| crystal | space group | system | method | remark | result |
|---|---|---|---|---|---|
| Sn/1T-SnS2 monolayer (single adatom) | - | - | r2SCAN+rVV10 | may depend on the cell and k-mesh | distance to the nearest S atom (at the easiest hop's saddle) 2.56 Å; height above the clean surface's outermost atom (at the easiest hop's saddle) 1.79 Å; Bader charge (at the easiest hop's saddle) 0.89 e; magnitude of its Hirshfeld spin moment (at the easiest hop's saddle) 0.34 μB |
| H interstitial near the amorphous La2O3/amorphous SiO2 interface | - | 2.8 Å into the amorphous La2O3 from interface 1, bonded to 1 La + 1 O at charge +1, bonded to 4 La at charge -1 | HISS | one site in one model; shallow levels aren't counted; its depth differs with its charge | stable charge with the Fermi level at the VBM of amorphous La2O3 1 e; stable charge with the Fermi level at the CBM of amorphous La2O3 -1 e |
| bare Rh(111) surface | - | band of the scissor of NH2 bonded to two Rh (2 modes per cell) at the reacting site after the step N2H4 → NH2* + NH2* (N2H4 dissociates at its N-N bond), 1.0 nm² cell | r2SCAN+rVV10 | such values missed their lab check in r2SCAN+rVV10; the product may have lower forms | harmonic wavenumber (intensity-weighted mean) 1522 cm-1; harmonic wavenumber with D in place of H 1123 cm-1 |
| periodic bulk crystal of ScF3 | Pm-3m | etch reaction ScF3(s) + 3 H2O(g) → Sc(OH)3(g) + 3 HF(g) | r2SCAN+rVV10 | - | overall reaction energy per atom removed 5.67 eV |
| Zn–Te bond scission in Zn(OH)(H2O)2-TeH, a molecular model of ZnTe, via acidic hydrolysis with H3O⁺ in water | - | 3 further explicit waters, etchant at 1 mol/L, hydrolysis | ωB97M-V/C-PCM//B3LYP-D4 | this method missed its lab check; includes the metal's uptake of water; the metal may hold too few waters | Gibbs energy of the reactant complex relative to the separated reactants (25 °C) -46.6 kJ/mol; Gibbs energy of the transition state relative to the separated reactants (Zn-Te breaks, 25 °C) -2.3 kJ/mol; Gibbs energy of the product complex relative to the separated reactants (25 °C) -27.6 kJ/mol |
| Ge(100)-(2×1), with one H on each dimer atom | - | band of the bend of GeH bonded to three Ge (8 modes per cell) at the reacting site after the step Ge-H* + Hf(NEtMe)4 → Ge-Hf(NEtMe)3* + HNEtMe, 1.3 nm² cell | rev-vdW-DF2 | not checked against measurements; the product may have lower forms | infrared intensity (per cell, field normal to the surface) 1.3 km/mol |
| intermediate in the aqueous cleavage of the Si-O bond of Si(OH)3-OH by F⁻ | - | 4 further explicit waters, etchant at 1 mol/L, associative path; at this point: adduct | B3LYP-D4/C-PCM | - | Si-O distance (bond to the leaving group) 1.679 Å; Si-F distance (new bond) 1.766 Å; angle between the new bond and the bond to the leaving group 89 degrees |
| Al1 N1 | - | V_N–Zr_Al center, charge -2, atom: N with 3 Al at 1.85 to 1.88 Å and 1 Zr at 2.22 Å, 2.2 Å from the defect | DFT-r2SCAN | the vacancy's electrons may be shared out unevenly | Bader charge of N (ground state) -2.30 e; change in the Bader charge of N (from the perfect crystal) 0.10 e |
| Ni1 Si1 | Pnma | randomly distributed substitutional Co on Ni sites, 3.1 per 100 lattice sites, or 6% of the Ni sites, atoms at rest, averaged over directions | LDA + Kubo-Greenwood on PBEsol geometries | the extrapolation to zero broadening is over 20% unsure | residual resistivity 6.6 μΩ cm; residual resistivity per defect concentration 2.1 μΩ cm per % of sites |
| Ru(0001), with a full layer of H in fcc hollows | - | surface Ru atom (bonded to 3 H and 9 Ru, and to In of the adsorbate; 0.1 Å above the adsorbate-free surface's top heavy atom) beside intact adsorbed InCl3, coverage 0.99 per nm² | PBEsol ΔSCF on r2SCAN+rVV10 geometries | its lab check passed, but had no case like this | core-level Ru 3d5/2 binding energy (from the Fermi level, calibrated to one measured line) 279.74 eV; core-level Ru 3d5/2 binding-energy shift (relative to the substrate's own line) -0.26 eV |
| Mo/Si-terminated tetragonal MoSi2(110) with one Si atom 4.5 Å below the surface replaced by H | - | H sits at the side of the vacancy, whose formation is included | RPBE on rescaled rev-vdW-DF2 geometries | the same calculation in rev-vdW-DF2 missed its lab check on pure metals | substitution energy (H taken from gaseous ½ H2, Si returned to solid Si) 2.29 eV |
| gaseous TiHF | - | name: fluorohydridotitanium | binary-encounter-Bethe (BEB) theory on G0W0 levels//ωB97X-D3(BJ) | not checked against measurements | electron-impact ionization rate coefficient (Maxwellian electrons, kT = 2 eV) 3.4e-16 m³/s; electron-impact ionization rate coefficient (Maxwellian electrons, kT = 3 eV) 2.1e-15 m³/s; electron-impact ionization rate coefficient (Maxwellian electrons, kT = 5 eV) 1.1e-14 m³/s; electron-impact ionization rate coefficient (Maxwellian electrons, kT = 10 eV) 4.6e-14 m³/s |
| amorphous Si3N4 with 4.3 NH2/nm² and 4.3 NH/nm² | - | band of the symmetric N-H stretch of hydrogen-bonded NH2 bonded to Si (one mode per cell) at the reacting site after the step N-H* + Hf(NMe2)4 → N-Hf(NMe2)3* + HNMe2, 1.2 nm² cell | rev-vdW-DF2 | such values missed their lab check in r2SCAN+rVV10; one small patch, and a learned potential made the glass; the product may have lower forms | harmonic wavenumber 3410 cm-1 |
| As1 Ge1 Se1 | Pnna | Cl_i center, in the growth that favours it most, with chemical potentials relative to the elements of -1.36 eV for Cl | r2SCAN+rVV10 with HSE06 band edges | a lower state may be missing; not converged with the cell's size; not checked against measurements | formation energy with Fermi level at valence band top (charge -2) 5.74 eV |
| amorphous In-Ga-Zn-O (In:Ga:Zn = 2:3:1) | - | O atom (bonded to 2 In and 1 Ga; 3.34 Å from the defect) at an O vacancy (charge 0; the missing O was bonded to 1 In and 2 Ga; nearest metals Ga at 1.6 Å, Ga at 1.6 Å, In at 2.3 Å, Ga at 3.5 Å and Ga at 3.8 Å) | LAK on r2SCAN geometries | such values missed their lab check; a learned potential made the glass | quadrupole coupling C_Q of ¹⁷O -3.34 MHz |
| a-InGaO (In:Ga = 2:1) | - | O atom (bonded to 1 In and 3 Ga; to 3 Ga without the defect; 3.64 Å from the defect) at an O vacancy holding one H (charge -1; as H on metal; the missing O was bonded to 2 In and 2 Ga; nearest metals In at 1.6 Å, In at 2.0 Å, Ga at 2.2 Å, Ga at 3.0 Å and Ga at 3.3 Å) | LAK on r2SCAN geometries | such values missed their lab check; a learned potential made the glass; it may ionize in a larger cell; metals trap two of the electrons, and in HSE06 such forms are almost never as stable as charge +1; includes a lasting rearrangement of the glass | quadrupole coupling C_Q of ¹⁷O -3.22 MHz |
| pristine Co(0001) | - | ordered monolayer of the sulfonic acid C10H5F17O3S (R-SO3H → RSO3* + ½ H2, R = 1H,1H,2H,2H-perfluorodecyl), 2.72 molecules per nm², 1 per cell | BEEF-vdW on rev-vdW-DF2 geometries | not checked against measurements; uncertain by about 0.2 μB | change in the ferromagnetic slab's spin moment on coating 0.1 μB per molecule |
| V_O in amorphous In-Ga-Zn-O (In:Ga:Zn = 3:1:1 at. ratio) | - | 168-atom sample no. 7 | DFT-r2SCAN | a learned potential made the glass; not checked against measurements; corrected for the glass's own relaxation | long-range migration barrier from the deepest site (charge +2) 1.18 eV |
| hydroxylated α-Al2O3(0001) (15.3 bridging OH/nm²) | - | band of the rock of CH3 bonded to Si (mixed with the bend of OH bonded to two Al; the highest in wavenumber of 3 such; 3 modes per cell) at the reacting site before the step O-SiMe3* + ZnEt2 → O-ZnEt* + SiMe3Et (earlier: SiMe3(NMe2) binds at O-H and loses NMe2 as HNMe2), 1.4 nm² cell | DFT-PBEsol | not checked against measurements; rough, from few k-points | infrared intensity (per cell, summed over both in-plane directions) 200 km/mol |
| bare Al(111) | - | reaction O2 → O* + O* (dissociative adsorption), 1.10 nm² cell | r2SCAN+rVV10 | not checked against measurements | reaction energy (from the separated reactants to the product) -8.74 eV; reaction energy (from the separated reactants to the product, at the best site found) -9.47 eV |
| hydroxylated bixbyite Y2O3(111) surface with 3.1 bridging OH/nm² | - | band of the antisymmetric Si-C stretch of CH3 bonded to Si (mixed with the rock of CH3 bonded to Si; 2 modes per cell) at the reacting site after the step O-H* + SiMe3(NMe2) → O-SiMe3* + HNMe2, 1.9 nm² cell | DFT-PBEsol | such values missed their lab check in r2SCAN+rVV10; the product may have lower forms | harmonic wavenumber (intensity-weighted mean) 647 cm-1 |
| a-GaZnO (Ga:Zn = 2:1) | - | Zn atom (bonded to 5 O at 1.97 to 2.23 Å), defect-free, quenched sample 3 | DFT-r2SCAN | such values missed their lab check; a learned potential made the glass | quadrupole coupling C_Q of ⁶⁷Zn -12.7 MHz; field-gradient asymmetry η 0.23 |
| aminated m-HfO2(001) with 3.8 bridging NH2/nm² and 3.8 bridging OH/nm² | - | surface N atom (bonded to 2 H, O and Hf; donating an H bond to O; 0.1 Å above the adsorbate-free surface's top heavy atom) beside reacted XeF2 (split into Xe (with no bond to the surface) and 2 × F (on Hf)), coverage 0.95 per nm² | PBEsol ΔSCF on r2SCAN+rVV10 geometries | its lab check passed, but had no case like this; the surface is metastable, as it has a lower form; other products may be lower; less sure, as electrons probably drifted into a level that the hole pulls down | core-level N 1s binding energy (from the vacuum level of the adsorbate-free surface, calibrated to one measured line) 406.07 eV |
| OH-terminated amorphous InGaZnO4 (6.9 OH nm⁻²) | - | band of the wag of CH2 bonded to C and N (mixed with the umbrella of CH3 bonded to C; 2 modes per cell) at the reacting site before the step O-H* + O-SiH2(NEt2)* → (O)2SiH2* + HNEt2 (earlier: SiH2(NEt2)2 binds at O-H and loses NEt2 as HNEt2), 1.2 nm² cell | r2SCAN+rVV10 | not checked against measurements; one small patch, and a learned potential made the glass | infrared intensity (per cell, field normal to the surface) 8.6 km/mol |
| gaseous Mg(OH)(OEt) | - | name: ethoxo(hydroxo)magnesium | G0W0@ωB97X-D3(BJ)//ωB97X-D3(BJ) | not checked against measurements | binding energy of occupied level 2 (counted from the highest, with levels of like energy grouped) 11.0 eV; binding energy of occupied level 3 (counted from the highest, with levels of like energy grouped) 13.1 eV; binding energy of occupied level 4 (counted from the highest, with levels of like energy grouped) 14.0 eV; binding energy of occupied level 5 (counted from the highest, with levels of like energy grouped) 15.4 eV; binding energy of occupied level 6 (counted from the highest, with levels of like energy grouped) 15.7 eV; binding energy of occupied level 7 (counted from the highest, with levels of like energy grouped) 16.1 eV |
| tetragonal SrTiO3 | I4/mcm | Mn on Ti's site, charge -1, spin 2, about C1 symmetry, nucleus: O with 1 Mn at 1.92 Å, 1 Ti at 1.96 Å and 4 Sr at 2.70 to 2.79 Å, 1.92 Å from the atom with the most spin | DD-PBE0 on HSE06 geometries | some of the distortion may be the host's own | isotropic ¹⁷O hyperfine coupling a -0.11 MHz; axial ¹⁷O hyperfine coupling b (A∥ = a + 2b) 1.64 MHz; quadrupole coupling eQVzz/h of ¹⁷O -3.22 MHz; net spin on the atom (in its Voronoi cell) 0.025 electrons |
| β-Ga2O3 | - | Ga_i–N_O center, in its lowest form at each charge | DFT-HSE06 | not checked against measurements | lowest principal value of the elastic dipole (positive if it expands the crystal) (charge 0) 22.1 eV; middle principal value of the elastic dipole (positive if it expands the crystal) (charge 0) 23.3 eV; highest principal value of the elastic dipole (positive if it expands the crystal) (charge 0) 30.0 eV |
| Hf1 O4 Zr1 | Cmmm | Gd_Hf center | DD-RSH-CAM | a lower state may be missing; the carriers may be the host's own; a charge may not be stable; this method missed its lab check; 4f levels left out | transition level above valence band (+1/0) 1.08 eV |
| Si2 Zr1 | Cmcm | Sc_Si center, the lowest of the inequivalent sites | DFT-r2SCAN | not checked against measurements | solution energy (against bulk Sc and bulk Si) 0.70 eV |
| amorphous In-Ga-Zn oxide (In:Ga:Zn = 1:2:1) | - | O atom (bonded to 2 In and 1 Ga at 1.84 to 2.14 Å), defect-free, quenched sample 8 | DFT-r2SCAN | such values missed their lab check; a learned potential made the glass | quadrupole coupling C_Q of ¹⁷O 4.49 MHz; field-gradient asymmetry η 0.51 |
| amorphous In-Ga-Zn-O (In:Ga:Zn = 5:1:3) | - | O atom (bonded to 2 In and 1 Ga; 2.61 Å from the defect) at an O vacancy holding one H (charge -1; as H on metal; the missing O was bonded to 4 In; nearest metals In at 1.8 Å, In at 1.9 Å, In at 2.1 Å, In at 2.8 Å and Ga at 3.7 Å) | HSE06 on r2SCAN geometries | such values missed their lab check; a learned potential made the glass; it may ionize in a larger cell; metals trap two of the electrons, and in HSE06 such forms are almost never as stable as charge +1 | quadrupole coupling C_Q of ¹⁷O 5.91 MHz |
| Al3Sc | Pm-3m | L12 structure, in biaxial tension in (110), equal strains in the plane, free along its normal | DFT-r2SCAN | - | volume change (at 12% biaxial strain) 21.3 % |